At the harmonic transition-state theory on rev-vdW-DF2 level, the reaction Co(acac)2* → Co(CH3C(O)CHC(CH2)O)(acac)* + H* on Si-terminated CoSi2(111) (acac: acetylacetonate) (remark: this method missed its lab check on barriers) shows a log10 of the forward rate coefficient in s⁻¹ at 200 °C of 10.3, a log10 of the forward rate coefficient in s⁻¹ at 300 °C of 11.0, a log10 of the forward rate coefficient in s⁻¹ at 400 °C of 11.5, a lg(k_rev/s⁻¹) at 300 °C, site-normalised, unit coverages of 4.9 and a log10 of the reactive sticking coefficient at 300 °C of 0.0.
At the harmonic transition-state theory on RPBE//rev-vdW-DF2 level, the reaction Ru(cymene)(chd)* → Ru(cyclo[C(C(CH3)2)CHCHC(CH3)CHCH])(chd)* + H* on Ru(0001) (chd: 1,3-cyclohexadiene, cymene: p-cymene) (remark: the reactant is unbound in this method, so this means little) shows a log10 of the forward rate coefficient in s⁻¹ at 200 °C of 9.4, a log10 of the forward rate coefficient in s⁻¹ at 300 °C of 10.0 and a log10 of the forward rate coefficient in s⁻¹ at 400 °C of 10.5.
At the harmonic transition-state theory on rev-vdW-DF2 level, the reaction MoH2(EtCp)2* + O* → MoH2(EtCp)* + cyclo[C(CH2CH3)(O)CHCHCHCH]* on Mo(110) (remark: this method missed its lab check on barriers; the saddle is only one stage's, and another may be higher; the barrier may be too low, as DFT didn't follow the whole path; DFT didn't follow the whole path) shows a common logarithm of the rate constant of the forward reaction in s⁻¹ per site, at 200 °C and unit coverages of -8.8, a common logarithm of the rate constant of the forward reaction in s⁻¹ per site, at 300 °C and unit coverages of -5.1, a common logarithm of the rate constant of the forward reaction in s⁻¹ per site, at 400 °C and unit coverages of -2.5 and a lg(k_rev/s⁻¹) at 300 °C, site-normalised, unit coverages of 6.1.
At the harmonic transition-state theory on optB88-vdW//rev-vdW-DF2 level, the dissociation of adsorbed CH3C(O)NCH into adsorbed CH3C(O)NC and H on Ir(111) (remark: the same calculation in rev-vdW-DF2 missed its lab check on barriers; no saddle, as the path falls straight to the products) shows a log10 of the forward rate coefficient in s⁻¹ at 200 °C of 8.0, a log10 of the forward rate coefficient in s⁻¹ at 300 °C of 8.9, a log10 of the forward rate coefficient in s⁻¹ at 400 °C of 9.5 and a lg(k_rev/s⁻¹) at 300 °C, site-normalised, unit coverages of 4.8.
At the harmonic transition-state theory on optB88-vdW//rev-vdW-DF2 level, oxygen transfer to the surface (MoOBr* → MoBr* + O*) on tetragonal MoSi2(112) with Si termination and an initial O adatom density of 12.1 nm⁻² (cell cross-section 1.24 nm^2) (remark: the same calculation in rev-vdW-DF2 missed its lab check on clean surfaces' barriers; the surface itself rearranges; the layer rearranges into a higher form than its reference, and a lower one may exist; the layer has a lower arrangement that the search missed; the barrier may be too high, as the path starts above the reactants' lowest state; may include a further rebuilding of the surface; may be too fast, as any rise to the separated fragments isn't counted) shows a log10 of the forward rate coefficient in s⁻¹ at 200 °C of -13.6, a log10 of the forward rate coefficient in s⁻¹ at 300 °C of -9.0 and a log10 of the forward rate coefficient in s⁻¹ at 400 °C of -5.8.
According to harmonic transition-state theory on RPBE//rev-vdW-DF2, the dissociation of adsorbed O2 into 2 O adatoms on Rh(111) at an acetylacetonate coverage of 1.3 nm⁻² (1.57 nm² cell, acac: acetylacetonate) has a log10 of the forward rate coefficient in s⁻¹ at 200 °C of 12.2, a log10 of the forward rate coefficient in s⁻¹ at 300 °C of 12.4, a log10 of the forward rate coefficient in s⁻¹ at 400 °C of 12.5 and a lg(k_rev/s⁻¹) at 300 °C, site-normalised, unit coverages of -9.1.
According to harmonic transition-state theory on optB88-vdW//rev-vdW-DF2, the reaction Al(Me-amd)(C2H5)2* → Al(C2H5)2* + Me-amd* on Al/Ni-terminated NiAl(110) (Me-amd: N,N'-dimethylacetamidinate) (remark: the same calculation in rev-vdW-DF2 missed its lab check on barriers) has a log10 of the forward rate coefficient in s⁻¹ at 200 °C of 9.1, a log10 of the forward rate coefficient in s⁻¹ at 300 °C of 9.8, a log10 of the forward rate coefficient in s⁻¹ at 400 °C of 10.3, a lg(k_rev/s⁻¹) at 300 °C, site-normalised, unit coverages of 8.5 and a log10 of the reactive sticking coefficient at 300 °C of 0.0.
At the harmonic transition-state theory on rev-vdW-DF2 level, the dissociation of adsorbed CH3NCH2 into adsorbed CH3NCH and H on Co(0001) (remark: this method missed its lab check on barriers) shows a log10 of the forward rate coefficient in s⁻¹ at 200 °C of 12.3, a log10 of the forward rate coefficient in s⁻¹ at 300 °C of 12.5, a log10 of the forward rate coefficient in s⁻¹ at 400 °C of 12.6, a lg(k_rev/s⁻¹) at 300 °C, site-normalised, unit coverages of 8.0 and a log10 of the reactive sticking coefficient at 300 °C of 0.0.
At the harmonic transition-state theory on optB88-vdW//rev-vdW-DF2 level, dissociation of adsorbed CHNH into HCN* and H* on Si-terminated TaSi2(10-12) (remark: the same calculation in rev-vdW-DF2 missed its lab check on barriers; the surface itself rearranges) shows a log10 of the forward rate coefficient in s⁻¹ at 200 °C of 3.8, a log10 of the forward rate coefficient in s⁻¹ at 300 °C of 5.5, a log10 of the forward rate coefficient in s⁻¹ at 400 °C of 6.7 and a lg(k_rev/s⁻¹) at 300 °C, site-normalised, unit coverages of 3.7.
According to harmonic transition-state theory on rev-vdW-DF2, the reaction Al(N(CH3)2)(CH3)2* → Al(CH3)2* + N(CH3)2* on Al-terminated γ-TiAl(110) (remark: this method missed its lab check on barriers; further bonds break past the saddle) has a log10 of the forward rate coefficient in s⁻¹ at 200 °C of 6.7, a log10 of the forward rate coefficient in s⁻¹ at 300 °C of 7.9, a log10 of the forward rate coefficient in s⁻¹ at 400 °C of 8.8, a lg(k_rev/s⁻¹) at 300 °C, site-normalised, unit coverages of 9.3 and a log10 of the reactive sticking coefficient at 300 °C of 0.0.
At the harmonic transition-state theory on optB88-vdW//rev-vdW-DF2 level, the reaction Al(CH3)2Cl* + TiBr4* → Al(CH3)2BrCl* + TiBr3* on Al-terminated Al3Ti(110) (remark: the same calculation in rev-vdW-DF2 missed its lab check on barriers; an adsorbate has partly split; the program warned about an electronic state; only an estimate, as no saddle converged) shows a common logarithm of the rate constant of the forward reaction in s⁻¹ per site, at 200 °C and unit coverages of 8.1, a common logarithm of the rate constant of the forward reaction in s⁻¹ per site, at 300 °C and unit coverages of 9.0 and a common logarithm of the rate constant of the forward reaction in s⁻¹ per site, at 400 °C and unit coverages of 9.7.
According to harmonic transition-state theory on optB88-vdW//rev-vdW-DF2, the decomposition of chemisorbed or physisorbed CH3O to surface-bound HCHO and H on Al/Ir-terminated IrAl(110) (remark: the same calculation in rev-vdW-DF2 missed its lab check on barriers) has a log10 of the forward rate coefficient in s⁻¹ at 200 °C of 2.2, a log10 of the forward rate coefficient in s⁻¹ at 300 °C of 4.0, a log10 of the forward rate coefficient in s⁻¹ at 400 °C of 5.2 and a lg(k_rev/s⁻¹) at 300 °C, site-normalised, unit coverages of 4.6.
According to harmonic transition-state theory on RPBE//rev-vdW-DF2, the reaction CH3CHCH* → CH3CCH* + H* on Al/Rh-terminated RhAl(110) has a log10 of the forward rate coefficient in s⁻¹ at 200 °C of 6.4, a log10 of the forward rate coefficient in s⁻¹ at 300 °C of 7.6, a log10 of the forward rate coefficient in s⁻¹ at 400 °C of 8.4 and a lg(k_rev/s⁻¹) at 300 °C, site-normalised, unit coverages of 3.8.
At the harmonic transition-state theory on RPBE//rev-vdW-DF2 level, the reaction AlCpCl* → AlCl* + (Cp)* on Al-terminated θ-CuAl2(001) (remark: no saddle was found on the path) shows a log10 of the forward rate coefficient in s⁻¹ at 200 °C of 8.0, a log10 of the forward rate coefficient in s⁻¹ at 300 °C of 8.8, a log10 of the forward rate coefficient in s⁻¹ at 400 °C of 9.3 and a lg(k_rev/s⁻¹) at 300 °C, site-normalised, unit coverages of 10.9.
According to harmonic transition-state theory on optB88-vdW//rev-vdW-DF2, the reaction AlCpCl* → Al(Cp)* + Cl* on Al-terminated Al3Ta(110) (remark: the same calculation in rev-vdW-DF2 missed its lab check on barriers) has a log10 of the forward rate coefficient in s⁻¹ at 200 °C of 9.1, a log10 of the forward rate coefficient in s⁻¹ at 300 °C of 9.7, a log10 of the forward rate coefficient in s⁻¹ at 400 °C of 10.1 and a lg(k_rev/s⁻¹) at 300 °C, site-normalised, unit coverages of 12.7.
At the harmonic transition-state theory on r2SCAN+rVV10//rev-vdW-DF2 level, dissociation of adsorbed CH3CH(CH3)C(CH3)CH3 into CH3C(CH3)C(CH3)CH3* and H* on Al-terminated RuAl(100) (remark: the same calculation in rev-vdW-DF2 missed its lab check on barriers) shows a log10 of the forward rate coefficient in s⁻¹ at 200 °C of 2.5, a log10 of the forward rate coefficient in s⁻¹ at 300 °C of 4.4, a log10 of the forward rate coefficient in s⁻¹ at 400 °C of 5.8 and a lg(k_rev/s⁻¹) at 300 °C, site-normalised, unit coverages of 10.1.
According to harmonic transition-state theory on RPBE//rev-vdW-DF2, the decomposition of chemisorbed or physisorbed SiClF3 to surface-bound SiClF2 and F on Ni/Si-terminated NiSi(111) (remark: the saddle is mainly another motion than the bond's breaking; the reactant is unbound in this method, so this means little) has a log10 of the forward rate coefficient in s⁻¹ at 200 °C of 2.3, a log10 of the forward rate coefficient in s⁻¹ at 300 °C of 3.9 and a log10 of the forward rate coefficient in s⁻¹ at 400 °C of 5.1.
According to harmonic transition-state theory on RPBE//rev-vdW-DF2, SiHBr2* → SiBr2* + H* on the Si/Ti-terminated C54-TiSi2(131) surface (lattice parameters a < b < c) (remark: a reactant or product has no intact minimum) has a log10 of the forward rate coefficient in s⁻¹ at 200 °C of 6.9, a log10 of the forward rate coefficient in s⁻¹ at 300 °C of 8.0 and a log10 of the forward rate coefficient in s⁻¹ at 400 °C of 8.7.
According to harmonic transition-state theory on optB88-vdW//rev-vdW-DF2, the reaction Ti(N(CH3)2)(NH2)(Cp)* + H* → Ti(NH2)(Cp)* + HN(CH3)2* on N/Ti-terminated TiN(100) (remark: the same calculation in rev-vdW-DF2 missed its lab check on barriers; the saddle is only one stage's, and another may be higher; DFT didn't follow the whole path) has a common logarithm of the rate constant of the forward reaction in s⁻¹ per site, at 200 °C and unit coverages of -3.7, a common logarithm of the rate constant of the forward reaction in s⁻¹ per site, at 300 °C and unit coverages of -0.8, a common logarithm of the rate constant of the forward reaction in s⁻¹ per site, at 400 °C and unit coverages of 1.2 and a lg(k_rev/s⁻¹) at 300 °C, site-normalised, unit coverages of 3.4.
According to harmonic transition-state theory on RPBE//rev-vdW-DF2, the decomposition of chemisorbed or physisorbed CHNC(CH3)NCH to surface-bound CHNC(CH3)NC and H on Al/Co-terminated CoAl(110) has a log10 of the forward rate coefficient in s⁻¹ at 200 °C of 12.3, a log10 of the forward rate coefficient in s⁻¹ at 300 °C of 12.5, a log10 of the forward rate coefficient in s⁻¹ at 400 °C of 12.6 and a lg(k_rev/s⁻¹) at 300 °C, site-normalised, unit coverages of 4.2.
At the harmonic transition-state theory on r2SCAN+rVV10//rev-vdW-DF2 level, the decomposition CH2CCHCCH2* → CH2CCHCCH* + H* over Si-terminated PtSi(011), indexed with b < a < c (remark: the same calculation in rev-vdW-DF2 missed its lab check on barriers) shows a log10 of the forward rate coefficient in s⁻¹ at 200 °C of 0.6, a log10 of the forward rate coefficient in s⁻¹ at 300 °C of 2.6, a log10 of the forward rate coefficient in s⁻¹ at 400 °C of 4.0 and a lg(k_rev/s⁻¹) at 300 °C, site-normalised, unit coverages of -1.5.
According to harmonic transition-state theory on optB88-vdW//rev-vdW-DF2, CH2OH* → CH2* + OH* on Ni(111) (remark: the same calculation in rev-vdW-DF2 missed its lab check on barriers) has a log10 of the forward rate coefficient in s⁻¹ at 200 °C of 7.0, a log10 of the forward rate coefficient in s⁻¹ at 300 °C of 8.1, a log10 of the forward rate coefficient in s⁻¹ at 400 °C of 8.9 and a lg(k_rev/s⁻¹) at 300 °C, site-normalised, unit coverages of 1.2.